Simulation summary

1. a-SiO$_2$ (4.1 OH/nm²), reaction O-SiMe2Cl* + H2O → O-SiMe2(OH)* + HCl (co-reactant's ligand exchange; following O-H* + SiMe2Cl2 → O-SiMe2Cl* + HCl; the grafted Si is bonded to one O of the surface), 1.45 nm² supercell: HSE06-D3(BJ)//r²SCAN+rVV10 (remark: not checked against measurements; one patch of a glass that a learned potential made) E$_{ads}$ before reaction (negative = bound) -0.49 eV, reaction energy after byproduct desorption, relative to the separated reactants -0.04 eV, net energy change from isolated reactants to isolated products at the most favorable site examined -0.11 eV, ΔE$_{rxn}$ from separated reactants to products still adsorbed on the surface -0.40 eV, E$_{des}$ of the gas-phase product 0.36 eV
2. the reaction Ir(C2H4)2(Cp)* → Ir(C2H4)2* + (Cp)* on Ir(111) precovered with 5.0 O per nm², 1.61 nm² cell: harmonic transition-state theory on optB88-vdW//rev-vdW-DF2 (remark: the same calculation in rev-vdW-DF2 missed its lab check on clean surfaces' barriers; the saddle is mainly another motion than the bond's breaking; may be too fast, as any rise to the separated fragments isn't counted) log10 of the rate constant of the forward reaction in s⁻¹ at 200 °C 1.1, log10 of the rate constant of the forward reaction in s⁻¹ at 300 °C 2.9, log10 of the rate constant of the forward reaction in s⁻¹ at 400 °C 4.3
3. ZrC (No. 225), Sb substituting for Zr (Sb$_{Zr}$), chemical-potential range limited by precipitation of the pure elements or by vacancies forming spontaneously, without other compounds as competing phases: DFT (r2SCAN) (remark: not checked against measurements) dissolution energy of Sb from bulk Sb (Zr-rich) 5.63 eV, dissolution energy of Sb from bulk Sb (C-rich) 4.48 eV
4. a-GaZnO (Ga:Zn = 1:1), Zn atom (bonded to 4 O; 3.69 Å from the defect) at an O vacancy (charge 0; the missing O was bonded to 2 Ga and 1 Zn; nearest metals Ga at 1.2 Å, Ga at 1.7 Å, Zn at 2.7 Å, Ga at 3.1 Å and Zn at 3.3 Å): LAK on r²SCAN geometries (remark: such values missed their lab check; a learned potential made the glass) ⁶⁷Zn quadrupole coupling C_Q (eQV_zz/h) 27.0 MHz
5. RhCl(CO)$_2$* → RhCl(CO)* + CO* on Rh(111) precovered with 15.9 Zn atoms/nm², surface cell area 1.01 nm²: harmonic transition-state theory on r²SCAN+rVV10//rev-vdW-DF2 (remark: the same calculation in rev-vdW-DF2 missed its lab check on clean surfaces' barriers; it may split as it lands; the slab's lower magnetic state isn't used; may be too fast, as any rise to the separated fragments isn't counted) log10 of the rate constant of the forward reaction in s⁻¹ at 200 °C 3.2, log10 of the rate constant of the forward reaction in s⁻¹ at 300 °C 4.9, log10 of the rate constant of the forward reaction in s⁻¹ at 400 °C 6.0
6. Si, Au–Li defect pair (Au$_{Si}$–Li$_{i}$), charge -1, spin 1/2, about C1 symmetry, nucleus: Si with 4 Si at 2.35 to 2.37 Å, 5.88 Å from the atom with the most spin: PBEsol on HSE06 geometries (remark: the isotropic part lacks core polarization) isotropic hyperfine interaction with the ²⁹Si nucleus -17.6 MHz, axial spin-dipolar term b of the ²⁹Si A-tensor (A∥ = a$_{iso}$ + 2b) -3.12 MHz
7. gaseous Ni(NH2NH)(dmap), dmap: 1-dimethylamino-2-propoxide: ωB97M-V//ωB97X-V E(triplet) − E(singlet) 21.4 kJ/mol
8. gaseous PbH2, name: lead dihydride: binary-encounter-Bethe (BEB) theory on G0W0 levels//ωB97X-D3(BJ) (remark: not checked against measurements; too low, as an outer core shell is left out) 10 eV total electron ionisation (EI) cross-section 0.283 Å², 12 eV total electron ionisation (EI) cross-section 1.17 Å², 15 eV total electron ionisation (EI) cross-section 2.40 Å², 20 eV total electron ionisation (EI) cross-section 3.93 Å², 30 eV total electron ionisation (EI) cross-section 5.49 Å², 50 eV total electron ionisation (EI) cross-section 6.02 Å²
9. Ta (No. 229), Au_Ta at the 1/2⟨111⟩ screw dislocation, dislocation with b = 1/2⟨111⟩ lying along ⟨111⟩, defect–image distance 8.5 Å along the line: DFT (PBEsol) nearest-neighbor distance of Au in the bulk 2.86 Å, Löwdin charge of Au in the bulk 0.71 e
10. Ho-substituted polar orthorhombic HfO$_2$ with Ho on 12.5% of cation sites and 3.12% of the O sites vacant to compensate it, 0 GPa, Hf$_{28}$Ho$_4$O$_{62}$ quasirandom supercell, single configuration, single domain, 1-axis on the long axis, 3-axis on the polarization vector as defined from cubic fluorite: DFT (LDA) (remark: not checked against measurements) C$_{44}$ 76 GPa, C$_{55}$ 66 GPa, C$_{66}$ 105 GPa
11. hydroxylated anatase TiO2(001), with 4.7 terminal OH per nm², Ti atom (in Cl2HOTi; bonded to O and 2 Cl, and to 2 O of the surface) of the adsorbed product of the step O-TiCl3* + H2O → O-TiCl2(OH)* + HCl (earlier: TiCl4 binds at O-H and loses Cl as HCl), coverage 0.78 per nm²: HSE06 ΔSCF on r²SCAN+rVV10 geometries (remark: not checked against measurements; the real surface's full reconstruction is left out; the product may have lower forms; less sure for a transition metal in a compound) Ti 2p3/2 binding energy shift relative to Ti bonded to 4 Cl in gas-phase TiCl$_4$ -1.48 eV
12. hydroxylated bixbyite In$_2$O$_3$(111) surface with 3.4 bridging OH groups per nm², surface In atom (bonded to 5 O, and to N of the adsorbate; 1.7 Å below the adsorbate-free surface's top heavy atom; one of 3 alike) beside the adsorbed product of the step OH* + N2H4 → NHNH2* + H2O, surface coverage 0.56 nm⁻²: r²SCAN ΔSCF on r²SCAN+rVV10 geometries (remark: the product may have lower forms) In 3d5/2 chemical shift referenced to the substrate's own In 3d5/2 line 0.32 eV, initial-state contribution to the In 3d5/2 core-level shift relative to the substrate peak 0.25 eV, core-hole screening contribution to the In 3d5/2 BE shift relative to the substrate signal 0.07 eV
13. amorphous Al$_2$O$_3$ with 7.2 F atoms/nm², N atom (bonded to 2 C and Si, and to Al of the surface; N-C 1.49 Å, N-Si 1.79 Å, N-surface Al 2.22 Å) of intact adsorbed SiMe2(NMe2)2, surface coverage 0.90 nm⁻²: PBEsol ΔSCF on r²SCAN+rVV10 geometries (remark: not checked against measurements; one small patch, and a learned potential made the glass; the surface is metastable, as it has a lower form) N 1s core-level shift with respect to N bound to 2 C and Si in gaseous bis(dimethylamino)dimethylsilane 2.54 eV
14. GaN, Cd–Mn defect pair (Cd$_{Ga}$–Mn$_{Ga}$), charge +1, spin 1, about Cs symmetry, nucleus: Cd with 4 N at 2.15 to 2.28 Å, part of the defect, 3.24 Å from the atom with the most spin: DD-PBE0 on HSE06 geometries atomic spin population (Voronoi partitioning) 0.005 electrons
15. bare (001) surface of monoclinic HfO$_2$, surface O atom (bonded to 2 Hf, and to Si of the adsorbate; 0.5 Å below the adsorbate-free surface's top heavy atom) beside intact adsorbed Si(OEt)4, surface coverage 0.95 nm⁻²: r²SCAN+rVV10 (remark: the surface is metastable, as it has a lower form; partly dissociated, with a bond stretched by over 18%; at best metastable, as a reacted form is lower) shortest O-Hf bond distance 2.24 Å, largest bond length d(O–Hf) 2.25 Å, d(O–Si_ads) 1.65 Å
16. solid Gd(C9H19N2)(C5Me5)2 (C9H19N2 has SMILES CCC(=NC(C)C)[N-]C(C)C), P21/c molecular solid, 4 f.u. in each primitive cell, hypothetical packing borrowed from the analogous yttrium compound: rev-vdW-DF2 (remark: this method missed its lab check on differences between like compounds; this functional's sublimation energies depend on the pseudopotentials) vibrationless sublimation energy Δ$_{sub}$E at 0 K 152.5 kJ/mol, ΔH$_{sub}$(298 K) estimated as ΔE$_{static}$ − 2RT 147.6 kJ/mol, E(unrelaxed isolated molecule) − E(crystal per molecule) 157.5 kJ/mol, energy change on relaxing an isolated molecule from its crystal geometry -5.0 kJ/mol
17. free-standing fluorite-type CeO$_2$ (Fm-3m) nanosheet with (110) faces and 8 cation layers, biaxially strained by +2%, no adsorbates: r²SCAN+rVV10 (remark: not checked against measurements) in-plane stress σ along the 5.54 Å cell vector (bulk reference at the same strain, + tensile, − compressive) 7.11 GPa, in-plane stress σ orthogonal to the 5.54 Å cell vector (bulk reference at the same strain, + tensile, − compressive) 4.18 GPa, unsigned in-plane shear stress of the strain-matched bulk in the direction of the 5.54 Å cell edge 0.02 GPa, surface stress component parallel to the 5.54 Å lattice vector (positive = tensile) -1.09 N/m, surface stress component perpendicular to the 5.54 Å axis (positive in tension) 3.44 N/m, absolute off-diagonal component of the surface stress tensor, with one axis along the 5.54 Å cell edge 0.01 N/m
18. amorphous phase of TiSi$_2$O$_6$, one NO molecule, at one cell's bottleneck, in a ring of 2 Ti, 4 Si and 6 O atoms, centred 1.88 Å from the nearest atom of the undisturbed glass, closest contact N to O 2.46 Å: transition-state theory on r²SCAN+rVV10 (remark: not checked against measurements; a learned potential made the glass; the search can miss sites where the gas takes an electron or reacts; may hold only below about 10^5 Pa; uncertain by an order of magnitude or more; a real film may be far more permeable) decadic logarithm of the gas permeability coefficient in mol·m⁻¹·s⁻¹·Pa⁻¹ for that cell at infinite dilution and 25 °C -28.2
19. gaseous Ti(PH2)F3: ωB97X-D3(BJ) electric dipole moment 0.83 D
20. Ruddlesden-Popper Sr4Ti3O10, (001) film at 0% biaxial strain, space group Cmce, the ideal Ruddlesden-Popper cell's axes a ≤ b: r²SCAN+rVV10 (remark: this method missed its lab check; its symmetry isn't settled; r2SCAN+rVV10 missed a lab check of how strain shifts anatase's soft mode) fraction of the a-axis ionic permittivity due to the soft mode 0.46, ratio of the soft-mode dielectric strength to the ionic permittivity along b 0.46
21. Al$_2$SiO$_5$/GaN(0001) stack, Ga atom (bonded to 3 N at 1.87 to 1.89 Å and 1 H at 1.95 Å; bonded to the added H; 3.4 Å into the GaN from the interface at the N face (000-1) of GaN) at interstitial H (charge +1; 5.4 Å into the GaN from the interface at the N face (000-1) of GaN) in a stack: hybrid DFT (HSE06) (remark: one small model of the interface) ground-state intrinsic atomic orbital (IAO) charge on the gallium atom 0.86 e
22. β-Ga$_2$O$_3$, Fe–Mg defect pair (Fe$_{Ga}$–Mg$_{Ga}$), charge -1, spin 5/2, on the Ga site with 6 O at a mean 2.00 Å and the Ga site with 6 O at a mean 2.00 Å, about C1 symmetry, nucleus: O with 1 Ga at 1.81 Å, 1 Fe at 1.89 Å and 1 Mg at 2.04 Å, 1.89 Å from the atom with the most spin: DD-PBE0 on HSE06 geometries isotropic ¹⁷O HFCC -14.5 MHz, anisotropic ¹⁷O hyperfine coupling constant b (A∥ = a + 2b) -2.32 MHz, ¹⁷O quadrupole coupling constant -4.00 MHz, atomic spin population (Voronoi partitioning) 0.181 electrons
23. rutile GeO2 (P42/mnm), Cr on Ge's site, charge 0, spin 1, about D2h symmetry, nucleus: O with 3 Ge at 1.87 to 1.91 Å, 3.45 Å from the atom with the most spin, mean of 4 alike: r²SCAN on HSE06 geometries (remark: in a test radical the isotropic part was over 25% off the all-electron value) isotropic ¹⁷O HFCC -2.79 MHz, anisotropic ¹⁷O hyperfine coupling constant b (A∥ = a + 2b) -0.44 MHz
24. O at the coincidence interface of Cu(111) with two sheets of 2H-MoS2, areal solute density 1/1.04 nm⁻², commensurate 19:12 surface cells, θ = 6.6°, ε(MoS$_2$) = -0.2%, -0.2%: r²SCAN+rVV10 (remark: the same calculation in r2SCAN missed its lab check; an idealized interface, with no sites tried inside the MoS2) solute-induced change in the work of separation per solute atom in the Rice-Wang model, solute on the Cu side after fracture (negative = embrittling) -1.04 eV, Δ(2γ_int), solute on the Cu fracture surface -0.16 J m-2
25. gaseous TeBr3, name: tellurium tribromide: G0W0@ωB97X-D3(BJ)//ωB97X-D3(BJ) (remark: not checked against measurements) electron binding energy of occupied level 13, numbered downward from the highest with degenerate levels taken together 19.8 eV, electron binding energy of occupied level 14, numbered downward from the highest with degenerate levels taken together 20.5 eV, electron binding energy of occupied level 15, numbered downward from the highest with degenerate levels taken together 23.9 eV, electron binding energy of occupied level 16, numbered downward from the highest with degenerate levels taken together 25.5 eV
26. HCOOH adsorbed on Mo(321) precovered with 1.2 C6H6 per nm², 1.67 nm² cell: optB88-vdW//rev-vdW-DF2 (remark: the same calculation in rev-vdW-DF2 missed its lab check on clean surfaces) binding energy to the surface (negative if bound) -1.83 eV
27. gas-phase oxidative addition Ir(MeCp) + H2S → IrH(MeCp)(SH): PW6B95-D3(BJ)//ωB97X-D3(BJ) (remark: the same calculation in ωB97M-V missed its lab check on transition metals' reaction enthalpies; strong spin-orbit coupling is left out) ΔH of reaction at 298 K -364.3 kJ/mol
28. NaCl-type MgO supercell (16 f.u.) with 1 Ti substituting for Mg and 1 Mg vacancy, lowest-energy arrangement identified, zero stress, space group I4/mmm: r²SCAN+rVV10 (remark: not checked against measurements) computed band gap E$_g$ 3.65 eV
29. OH-bearing amorphous InGaZnO$_4$ in reconstructed form, with HF added at 6.9 per nm², recoil ejection of GaF2 from the surface, individual trajectory after a 11.92 eV surface-normal kick toward the vacuum on GaF$_2$ as a whole, linked to the slab by 2 Ga–O bonds, its Ga located 1.08 Å below the uppermost atom, 1.16 nm² cell at 0 K: r²SCAN molecular dynamics (remark: a learned potential made the glass) PE gain (t = 151.3 fs) 9.41 eV
30. the reaction SiI2CH3* → CH3* + SiI2* on Si/Ti-terminated Ti5Si3(0001): optB88-vdW//rev-vdW-DF2 (remark: the same calculation in rev-vdW-DF2 missed its lab check; the program warned about an electronic state) energy barrier for the surface reaction from the adsorbed initial state 1.52 eV
31. BCl$_3$(ads) on bare monoclinic-phase ZrO$_2$(001), coverage 0.93 per nm², reacted: split into BCl2 (on O and Zr) and Cl (on Zr), 1 B-Cl bond opened: ωB97M-V//r²SCAN+rVV10 (remark: not checked against measurements; the surface is metastable, as it has a lower form; other products may be lower) E$_{ads}$ for reactive adsorption from the gas phase (negative if exothermic) -4.80 eV
32. the reactant complex of the gas-phase abstraction Ir(Me-amd)(CO)2 + CH3 → Ir(CH3NC(CH2)NCH3)(CO)2 + CH4, doublet; Me-amd: N,N'-dimethylacetamidinate: r²SCAN-D4//ωB97X-D3(BJ) (remark: not checked against measurements) relative enthalpy at 298 K (vs. separated reactants) -6.1 kJ/mol